DFT (r2SCAN) gives O2 Si1 (space group P41212) (α-cristobalite structure, in tension along [100], other stresses relaxed) a transverse strain (along [010], at 8.8% tensile strain) of 0.0 %, a transverse strain (along [010], at 9.1% tensile strain) of 0.0 %, a transverse strain (along [010], at 9.4% tensile strain) of 0.0 %, a transverse strain (along [010], at 10% tensile strain) of 0.1 %, a transverse strain (along [010], at 12.5% tensile strain) of 0.4 % and a transverse strain (along [010], at 15% tensile strain) of 0.6 %.
PBEsol on rescaled r²SCAN geometries predicts that an unsupported (010) film with a thickness of 3.09 nm, made of Si2 Ti1 (space group Fddd) (with a the shortest axis and c the longest, 45 atomic layers, both faces Si-terminated and cut 0.72 Å above the next Ti layer, 300 K, current along [100]) (remark: not checked against measurements) has a ballistic conductance per width (Fermi level shifted by -0.2 eV) of 26.3 G₀/nm, a ballistic conductance per width (Fermi level shifted by -0.1 eV) of 25.8 G₀/nm, a ballistic conductance per width (Fermi level shifted by +0.1 eV) of 21.4 G₀/nm and a ballistic conductance per width (Fermi level shifted by +0.2 eV) of 18.9 G₀/nm.
hybrid DFT (HSE06) predicts that N_{O}–F_{O} in Mg1 O1 (space group Fm-3m) (charge +1, spin 1/2, about C2 symmetry, nucleus: O with 6 Mg at 2.09 to 2.12 Å, 2.97 Å from the atom with the most spin, mean of 2 alike) has a net p spin on the atom (in its PAW sphere) of 0.023 electrons.
DFT (r2SCAN) gives Os on Si's site in 4H-SiC (space group P63mc) (4H polytype, charge 0, on the Si site with 4 C at 1.89 to 1.90 Å) a Bader charge of C (one atom 2.0 Å from the defect's centre, the lower in value of 2 sorts there) of -2.28 e, a Bader charge of C (mean over 3 atoms 2.0 Å from the defect's centre, the higher in value of 2 sorts there) of -2.22 e and a Bader charge of Si (mean over 11 atoms 3.1 Å from the defect's centre) of 2.72 e.
r²SCAN+rVV10 + harmonic transition-state theory on rescaled rev-vdW-DF2 geometries and vibrations predicts that O migration (outward) at ScSi(010) (Sc termination) (axes c < a < b, the most weakly bound atom of an adsorbed layer of 5.2 O atoms/nm² (3 per cell), with the others left on the surface, from its most stable site up to 2.15 Å deep to that on the surface) (remark: not checked against measurements) has a log10 of the rate constant in s⁻¹ (200 °C) of 5.8, a log10 of the rate constant in s⁻¹ (300 °C) of 7.1 and a log10 of the rate constant in s⁻¹ (400 °C) of 8.0.
PBEsol ΔSCF on r²SCAN+rVV10 geometries predicts that an F atom (in C2F3O2; bonded to C; one of 3 alike) of reacted CF3COOH (split into C2F3O2 (on Zr) and H (on O)) on bare, unpassivated (-111) surface of the monoclinic polymorph of ZrO2 (coverage 0.75 per nm²) (remark: its lab check passed, but had no case like this; other products may be lower) has a core-level F 1s binding energy (from the vacuum level of the adsorbate-free surface, calibrated to one measured line) of 692.97 eV.
rev-vdW-DF2 predicts that the reaction RhCl(PF3)2* → Rh(PF3)2* + Cl* on Rh(111) precovered with 11.4 Al per nm² (1.57 nm² cell) (remark: this method missed its lab check on clean surfaces' barriers; the surface itself rearranges; counts from the reactant's rearranged layer; the top may be too high, as its layer is in a higher form than the reactant's; the search may have missed a lower arrangement of the layer; the clean surface's value is doubtful) has an energy of the transition state less that on the clean surface, both relative to the gas of -1.18 eV.
r²SCAN with a full core hole predicts that an O atom (neighbours Zn at 1.98 Å (which has 5 O), Zn at 2.08 Å (6 O), In at 2.14 Å (5 O), In at 2.18 Å (5 O)) in amorphous mixed oxide of indium, gallium and zinc in the atomic proportions 3:1:1 (defect-free, quenched sample 8, 1 eV broadening, energy scale calibrated to ZnO's measured peak) (remark: such values missed their lab check; a learned potential made the glass) has an onset of the O K-edge absorption (where the cross-section reaches 0.25 Mb) of 531.49 eV, a centroid of the O K-edge absorption (over 528 to 548 eV) of 538.48 eV, a peak energy of the O K-edge absorption (1st of 4 peaks) of 534.1 eV, a peak energy of the O K-edge absorption (2nd of 4 peaks) of 536.9 eV, a peak energy of the O K-edge absorption (3rd of 4 peaks) of 541.9 eV and a peak energy of the O K-edge absorption (4th of 4 peaks) of 546.2 eV.